Computed values

[rev-vdW-DF2 on r2SCAN+rVV10 geometries] hydrogenated a-SiC containing 42 atom % H (Si40C44H60 supercell), reaction Si-Si + H2 → Si-H + H-Si of one molecule with one Si-Si bond, at one 2.4 Å bond picked as typical, with the attacked Si bonded to 3 C and 1 Si, and the leaving Si to 1 H, 1 C and 2 Si at angles of 106°, 107° and 115° to the bond (remark: barely checked against measurements; the glass is a bond-switching model; other bonds change too; probably about 0.2 eV too low, to judge by coupled cluster on molecules; the highest of 2 saddles; a higher saddle may lie on the way): transition-state energy (relative to the free gas and the empty glass) = 2.39 eV, activation barrier (from the molecule's lowest state beside the bond) = 2.50 eV
[r2SCAN+rVV10] amorphous SiO2 surface with an OH density of 4.1 nm⁻², reaction O-[C3H9Si]* + InCp → O-In* + [C3H9Si]C5H5 (InCp = (cyclopentadienyl)indium) at a full inhibitor layer of (dimethylamino)trimethylsilane (bound by SiMe3(NMe2) + H* → SiC3H9* + C2H7N; 2.8 per nm²), 1.45 nm² cell (remark: not checked against measurements; one patch of a glass that a learned potential made; the slab has a lower form): transition-state energy (relative to the separated reactants) = 2.07 eV, activation barrier (from the adsorbed state) = 2.51 eV, reaction energy (from the separated reactants to the adsorbed products) = 0.78 eV, reaction energy (from the separated reactants to the separated products) = 1.25 eV
[r2SCAN+rVV10] NH2/NH-terminated amorphous Si3N4 (4.3 NH2/nm², 4.3 NH/nm²), reaction N-H* + Ru(tmm)(CO)3 → N-Ru(CO)3(tmm·H)* (Ru(tmm)(CO)3 = tricarbonyl(trimethylenemethane)ruthenium) at a full inhibitor layer of benzoic acid (bound by PhCOOH + NH2* → C7H5O2* + NH3; 4.3 per nm²), less one molecule per cell,, 1.16 nm² cell (remark: not checked against measurements; from a constrained structure, not a true saddle; its edge-sharing tetrahedra may be unusually reactive; one patch of a glass that a learned potential made; the slab has a lower form; the true top may be higher): transition-state energy (relative to the separated reactants) = 2.16 eV, activation barrier (from the adsorbed state) = 2.74 eV, shift of the transition-state energy by the inhibitor (inhibited less uninhibited surface, each at its best site) = 1.79 eV
[optB88-vdW//r2SCAN+rVV10] Ru(0001) (clean surface), reaction HfCp(NMe2)3 → C11H22HfN3* + H* (by C-H scission; HfCp(NMe2)3 = (cyclopentadienyl)tris(dimethylamido)hafnium) at a full inhibitor layer of benzaldehyde (bound by benzaldehyde → C7H5O* + ½ H2; 2.5 per nm²), 1.57 nm² cell (remark: not checked against measurements): transition-state energy (relative to the separated reactants) = 0.17 eV, activation barrier (from the adsorbed state) = 1.35 eV, shift of the transition-state energy by the inhibitor (inhibited less uninhibited surface, each at its best site) = 2.35 eV
[rev-vdW-DF2//r2SCAN+rVV10] amorphous Al2O3 surface with an OH density of 7.2 nm⁻², reaction Mo(CO)6 → Mo(CO)5* + CO at a full inhibitor layer of 1,3-dimethylimidazol-2-ylidene (bound by IMe → IMe*; 0.9 per nm²), 1.11 nm² cell (remark: not checked against measurements; one patch of a glass that a learned potential made; the slab has a lower form): transition-state energy (relative to the separated reactants) = 0.41 eV, activation barrier (from the adsorbed state) = 1.10 eV, reaction energy (from the separated reactants to the adsorbed products) = -0.18 eV, reaction energy (from the separated reactants to the separated products) = -0.01 eV
[rev-vdW-DF2//r2SCAN+rVV10] W(110) (clean surface), reaction MoCl5 → MoCl5* (between the inhibitors) at a full inhibitor layer of ethanol (bound by EtOH → C2H5O* + ½ H2; 6.7 per nm²), 1.48 nm² cell (remark: not checked against measurements; the inhibitors move aside, over an unknown barrier; the top may be a constrained point on the way into the layer): transition-state energy (relative to the separated reactants) = 0.16 eV
[r2SCAN+rVV10] Mo(110) (clean surface), reaction Ru(EtCp)2 → Ru(EtCp)* + EtCp* (Ru(EtCp)2 = bis(ethylcyclopentadienyl)ruthenium) at a full inhibitor layer of butylphosphonic acid (bound by BuPO3H2 → PC4H10O3* + ½ H2; 5.9 per nm²), less one molecule per cell,, 1.54 nm² cell (remark: not checked against measurements; a surface atom is drawn up, over an unknown barrier; from a constrained structure, not a true saddle; its electronic state is in doubt; the reference layer relaxed to a lower form): transition-state energy (relative to the separated reactants) = 8.53 eV, activation barrier (from the adsorbed state) = 9.19 eV, shift of the transition-state energy by the inhibitor (inhibited less uninhibited surface, each at its best site) = 11.02 eV
[rev-vdW-DF2 on r2SCAN+rVV10 geometries] borosilicate glass with four B to 15 Si (modelled as Si30B8O72), reaction B-O + H2O → B-OH + H-O of one molecule with one B-O bond, at one 1.37 Å bond picked for a low transition state, with the attacked B bonded to 3 O, and the leaving O to 1 B and 1 Si at an angle of 124° to the bond (remark: barely checked against measurements; the glass is a bond-switching model; probably about 0.2 eV too low, to judge by coupled cluster on molecules): transition-state energy (relative to the free gas and the empty glass) = 0.30 eV, activation barrier (from the molecule's lowest state beside the bond) = 0.77 eV
[ωB97M-V//r2SCAN+rVV10] amorphous TiO2 surface with an OH density of 4.1 nm⁻², reaction C6H11O* + H2 → C6H12O + H* at a full inhibitor layer of 3-hexyne (bound by hexyne + H* → C6H11*; 2.7 per nm²), 1.46 nm² cell (remark: r2SCAN+rVV10 missed its lab check on layers' densities and losses; one patch of a glass that a learned potential made): transition-state energy (relative to the separated reactants) = 1.51 eV, reaction energy (from the separated reactants to the adsorbed products) = 1.01 eV, reaction energy (from the separated reactants to the separated products) = 1.98 eV, desorption energy of the gaseous product = 0.97 eV
[optB88-vdW//r2SCAN+rVV10] Cu(110) (clean surface), reaction [C4H9S]* + Hf(NMe2)4 → NMe2* + [C4H9S]Hf(NMe2)3 (Hf(NMe2)4 = tetrakis(dimethylamido)hafnium) at a full inhibitor layer of butanethiol (bound by BuSH → C4H9S* + ½ H2; 5.6 per nm²), 1.08 nm² cell (remark: not checked against measurements; a structure isn't fully relaxed; a surface atom is drawn up, over an unknown barrier; an inhibitor lifts off the surface, over an unknown barrier; includes a rearrangement of the surface; the top may be a constrained point on the way into the layer): transition-state energy (relative to the separated reactants) = 1.53 eV
[rev-vdW-DF2//r2SCAN+rVV10] bare TiN(100), reaction ZrCl4 → ZrCl3* + Cl* at a full inhibitor layer of butanethiol (bound by BuSH → C4H9S* + ½ H2; 5.6 per nm²), 1.78 nm² cell (remark: not checked against measurements; other bonds change too; the inhibitors move aside, over an unknown barrier; the reference layer relaxed to a lower form; the top may be a constrained point on the way into the layer): transition-state energy (relative to the separated reactants) = 2.81 eV, shift of the transition-state energy by the inhibitor (inhibited less uninhibited surface, each at its best site) = 4.78 eV
[rev-vdW-DF2 on r2SCAN+rVV10 geometries] organosilicate glass (SiCOH) with one methyl group to each Si (modelled as Si22C22O33H66), reaction Si-O + HBr → Si-Br + H-O of one molecule with one Si-O bond, lowest found in a search over such bonds (remark: barely checked against measurements; the glass is a bond-switching model; probably about 0.2 eV too low, to judge by coupled cluster on molecules): transition-state energy (relative to the free gas and the empty glass) = 0.69 eV
[ωB97M-V//r2SCAN+rVV10] amorphous HfO2 surface with an OH density of 6.7 nm⁻², reaction O-H* + HfCp(NMe2)3 → O-Hf(C5H5)(NMe2)2* + HNMe2 (HfCp(NMe2)3 = (cyclopentadienyl)tris(dimethylamido)hafnium) at a full inhibitor layer of 3-hexyne (bound by hexyne + H* → C6H11*; 2.5 per nm²), 1.19 nm² cell (remark: not checked against measurements; a surface atom is drawn up, over an unknown barrier; an unconfirmed saddle; one patch of a glass that a learned potential made): transition-state energy (relative to the separated reactants) = 1.30 eV, activation barrier (from the adsorbed state) = 2.18 eV, shift of the transition-state energy by the inhibitor (inhibited less uninhibited surface, each at its best site) = 3.11 eV
[rev-vdW-DF2//r2SCAN+rVV10] amorphous Ta2O5 surface with an OH density of 4.7 nm⁻², reaction Ru(tmm)(CO)3 → Ru(tmm)(CO)2* + CO (Ru(tmm)(CO)3 = tricarbonyl(trimethylenemethane)ruthenium) at a full inhibitor layer of ethanol (bound by EtOH + OH* → C2H5O* + H2O; 4.7 per nm²), less one molecule per cell,, 1.27 nm² cell (remark: not checked against measurements; a higher saddle may lie on the way; from a constrained structure, not a true saddle; one patch of a glass that a learned potential made; the constraint may raise the top; the slab has a lower form): transition-state energy (relative to the separated reactants) = 3.00 eV, activation barrier (from the adsorbed state) = 3.54 eV, shift of the transition-state energy by the inhibitor (inhibited less uninhibited surface, each at its best site) = 2.12 eV
[r2SCAN on r2SCAN+rVV10 geometries] P-doped silica glass (PSG, atomic P/Si = 1/8, Si32P4O74 supercell), reaction P=O + HF → P(F)-OH of one molecule with one P=O bond, lowest found in a search over such bonds (remark: barely checked against measurements; the glass is a bond-switching model; probably about 0.2 eV too low, to judge by coupled cluster on molecules): transition-state energy (relative to the free gas and the empty glass) = 0.12 eV